beta-TeO3 | r2SCAN | mean lattice thermal conductivity at 300 K: 60.39 W/(m K) | lattice thermal conductivity across the c axis at 300 K: 51.39 W/(m K) | lattice thermal conductivity along the c axis at 300 K: 78.39 W/(m K) | mean lattice thermal conductivity at 300 K with a single isotope of each element: 62.72 W/(m K)
Cs5H3F2 (space group C2/m), +2.4% biaxial strain in the (001) plane | PBEsol | static dielectric constant: 11.5
HgScOSe (space group C2/m) | MACE-MPA-0 (machine-learned potential) (remark: doubtful: it relaxed to a cell whose proportions differ from the given one's by over 8%) | formation energy: -1.84 eV per atom
LaIr2Al2 (space group I4/mmm) | LDA (remark: doubtful: it includes the strain energy of another functional's geometry) | formation energy: -0.77 eV per atom
YSH (space group P-6m2), +1.6% equibiaxial strain in (11-20) | HSE06 | computed band gap: 2.67 eV
hexagonal ZnS | PET-OMat-S (machine-learned potential) | mean lattice thermal conductivity at 300 K: 31.42 W/(m K) | lattice thermal conductivity across the c axis at 300 K: 31.07 W/(m K) | lattice thermal conductivity along the c axis at 300 K: 32.12 W/(m K) | mean lattice thermal conductivity at 300 K with a single isotope of each element: 34.54 W/(m K) [experiment: ZnS (phase not stated): thermal conductivity 27 W/(m K) (grade ZnS(m)), thermal conductivity 26 W/(m K) (300 K); ZnS (wurtzite, P63mc): thermal conductivity 27 W/(m K) (in the basal plane)]
HfTaN2 (space group I41/amd) | HSE06 | formation energy: -1.33 eV per atom
InB5P6 (space group R3) | PET-OMat-S (machine-learned potential) | lowest optical phonon at the zone centre (negative if imaginary): 142.4 cm⁻¹
InGa2AlP4 (space group P-42m) | r2SCAN-L | computed band gap: 1.65 eV
WMo2S5Se (space group P3m1) | rVV10 | formation energy: -0.88 eV per atom
Fe5Al3 (space group Im-3m) | OFR2 | net magnetic moment: 0.52 μB per atom
Al2BAs3 (space group P3m1) | PBEsol on HSE06 bands + spin-orbit coupling | hole mobility at 300 K (in the basal plane): 601.3 cm²/(V s) | hole mobility at 300 K (along c): 147.0 cm²/(V s) | hole mobility at 300 K (in the strained plane, on average): 601.3 cm²/(V s) | hole mobility at 300 K (normal to the strained plane): 147.0 cm²/(V s)